Computed values

Q: What does LAK give for orthorhombic Li₃PSeS₃ (space group Ama2) (remark: doubtful: it includes the strain energy of another functional's geometry)?
A: The E − E(Cm ordering) is 3.001 meV/atom.

Task: estimate the HSE06 result for ZnCd3S4 (space group Pm) (P1 order with 42% unlike pairs) (remark: doubtful: it includes the strain energy of another functional's geometry).
Answer: E − E(Cm ordering) -3.371 meV/atom

Task: estimate the PBE+D3(BJ) result for rhombohedral Al₂PAs (space group R3m) (remark: doubtful: it includes the strain energy of another functional's geometry).
Answer: E − E(Cm ordering) 4.325 meV/atom

Task: estimate the PET-OMAD-S (machine-learned potential) result for monoclinic W₃Mo₅N₈ (space group C2/m) (remark: doubtful: the cells may differ in a second way, such as a distortion that only some of them made, so their differences needn't come from the stated change).
Answer: E − E(Cm ordering) 12.01 meV/atom

Task: estimate the HSE06 result for triclinic SnGeBi₂Te₅ (space group P1) (ordering with P1 symmetry, 44% of pairs unlike) (remark: doubtful: it includes the strain energy of another functional's geometry).
Answer: E − E(Cm ordering) -0.632 meV/atom

Q: What does PBEsol give for triclinic InGa₃AlN₅ (space group P1) (ordering with P1 symmetry, 80% of pairs unlike) (remark: doubtful: it includes the strain energy of another functional's geometry)?
A: The E − E(Cm ordering) is -2.335 meV/atom.

Task: estimate the PBEsol result for Sc2AlGaN4 (space group P-1) (P-1 order with 60% unlike pairs) (remark: doubtful: it includes the strain energy of another functional's geometry).
Answer: E − E(Cm ordering) -0.804 meV/atom

Task: estimate the r2SCAN+D3(BJ)-ATM result for triclinic Nb₄As₃P (space group P1) (ordering with P1 symmetry, 38% of pairs unlike) (remark: doubtful: it includes the strain energy of another functional's geometry).
Answer: E − E(Cm ordering) 0.293 meV/atom

Q: What does PBE0 give for monoclinic Zn₂VAsO₇ (space group C2/m) (ordering with C2/m symmetry, 100% of pairs unlike) (remark: doubtful: it includes the strain energy of another functional's geometry)?
A: The E − E(Cm ordering) is 5.120 meV/atom.

Task: estimate the PET-OMat-S (machine-learned potential) result for AlGa3As2Sb2 (space group P1) (P1 order with 42% unlike pairs).
Answer: E − E(Cm ordering) -19.16 meV/atom

Q: What does r2SCAN+rVV10 give for Ge2Sb2Te5 (space group P-1) (P-1 order with 50% unlike pairs) (remark: doubtful: it includes the strain energy of another functional's geometry)?
A: The E − E(Cm ordering) is -3.574 meV/atom.

Q: What does Stillinger-Weber (force field) give for orthorhombic Hg₂SSe (space group Pmn2₁)?
A: The E − E(Cm ordering) is -0.004 meV/atom.

Q: What does PET-MAD-S 1.6+D3(BJ) (machine-learned potential) give for tetragonal ScInN₂ (space group P4/mmm)?
A: The E − E(Cm ordering) is 8.853 meV/atom.

Task: estimate the GFN1-xTB (tight binding) result for orthorhombic GaAl₂P₃ (space group Cmc2₁) (ordering with Cmc21 symmetry, 33% of pairs unlike).
Answer: E − E(Cm ordering) 5.996 meV/atom

Task: estimate the LDA result for triclinic Ge₂BiSbTe₅ (space group P1) (ordering with P1 symmetry, 56% of pairs unlike) (remark: doubtful: it includes the strain energy of another functional's geometry).
Answer: E − E(Cm ordering) -1.917 meV/atom

Task: estimate the r2SCAN+SOC result for triclinic HfTa₂Nb₂C₅ (space group P-1) (ordered, space group C2/m) (remark: doubtful: it includes the strain energy of another functional's geometry).
Answer: E − E(Cm ordering) 0.132 meV/atom

Task: estimate the SevenNet-0 (machine-learned potential) result for triclinic GeSiN₂O (space group P1) (ordering with P1 symmetry, 52% of pairs unlike).
Answer: E − E(Cm ordering) -0.936 meV/atom

Q: What does PBE give for orthorhombic NbWCN (space group Pmn2₁) (remark: doubtful: it includes the strain energy of another functional's geometry)?
A: The E − E(Cm ordering) is -11.54 meV/atom.

Task: estimate the PBEsol result for Ga3PAs2 (space group Cc).
Answer: E − E(Cm ordering) -2.713 meV/atom

Task: estimate the rev-vdW-DF2 result for rhombohedral SnGe₃Se₄ (space group R3m) (remark: doubtful: it includes the strain energy of another functional's geometry).
Answer: E − E(Cm ordering) 7.696 meV/atom

Q: What does r²SCAN give for monoclinic PbSiGe₂ (space group Pm) (ordering with P1 symmetry, 67% of pairs unlike)?
A: The E − E(Cm ordering) is 26.80 meV/atom.

Q: What does PBEsol give for GaAlAs2 (space group Pmc21)?
A: The E − E(Cm ordering) is 0.585 meV/atom.

Task: estimate the PET-MAD-S 1.6+D3(BJ) (machine-learned potential) result for CdTaVO6 (space group P-1) (P-1 order with 33% unlike pairs).
Answer: E − E(Cm ordering) -13.58 meV/atom

Q: What does B3LYP give for triclinic InGaAlSb₃ (space group P1) (ordering with P1 symmetry, 62% of pairs unlike) (remark: doubtful: it includes the strain energy of another functional's geometry)?
A: The E − E(Cm ordering) is 0.336 meV/atom.

Task: estimate the PBEsol+D3(BJ) result for In2GaAlN4 (space group P1) (P1 order with 67% unlike pairs) (remark: doubtful: it includes the strain energy of another functional's geometry).
Answer: E − E(Cm ordering) -0.035 meV/atom

Task: estimate the PET-OMAD-S (machine-learned potential) result for HfNbN2 (space group C2/m) (C2/m order).
Answer: E − E(Cm ordering) -13.06 meV/atom

Q: What does PET-MAD-S 1.6 (machine-learned potential) give for triclinic Sn₂Sb₂Te₅ (space group P-1) (ordering with P-1 symmetry, 39% of pairs unlike)?
A: The E − E(Cm ordering) is 3.542 meV/atom.

Q: What does SevenNet-0+D3(BJ) (machine-learned potential) give for triclinic CdZn₃O₄ (space group P1) (ordering with P1 symmetry, 42% of pairs unlike)?
A: The E − E(Cm ordering) is 0.000 meV/atom.

Q: What does r²SCAN give for Mg2BrCl3 (space group C2/m) (remark: doubtful: it includes the strain energy of another functional's geometry)?
A: The E − E(Cm ordering) is -0.704 meV/atom.

Q: What does PET-OMat-S (machine-learned potential) give for triclinic Sc₂Nb₂AuAg (space group P-1) (ordered, space group C2/m)?
A: The E − E(Cm ordering) is -3.520 meV/atom.

Task: estimate the LDA result for monoclinic GaAl₂Sb₃ (space group Cc) (remark: doubtful: it includes the strain energy of another functional's geometry).
Answer: E − E(Cm ordering) 0.134 meV/atom

Q: What does PBEsol give for triclinic In₂SbAs (space group P1)?
A: The E − E(Cm ordering) is 1.352 meV/atom.